Ag diffusion along the coincidence interface of Cu(111) with Si-terminated 3C-SiC(111) (matched at 13:9 surface cells, rotated by 13.9°, SiC strained by -1.4% and -1.4%) was studied in r2SCAN (remark: this method missed its lab check; an idealized interface), where its ΔE_sub of Ag relative to the most stable Ag state there equals 0.00 eV and its excess energy of the Ag_Cu–V_Cu defect complex over the most favorable Ag state there equals 0.81 eV.

grain boundary diffusion of Ag along the Σ7 (321)[-111] symmetric tilt boundary in fcc Rh was studied in PBEsol (remark: the same calculation in r2SCAN missed its lab check), where its ΔE_sub of Ag relative to the most stable Ag state there equals 0.00 eV and its excess energy of the Ag_Rh–V_Rh defect complex over the most favorable Ag state there equals 0.58 eV.

interfacial diffusion of Ag at the Cu(111)/Ru(0001) coincidence interface (matched at 13:12 surface cells, rotated by 16.1°, Ru strained by -2.7% and -2.7%) was studied in RPBE (remark: the same calculation in r2SCAN missed its lab check; an idealized interface), where its ΔE_sub of Ag relative to the most stable Ag state there equals 0.00 eV and its excess energy of the Ag_Cu–V_Cu defect complex over the most favorable Ag state there equals 0.68 eV.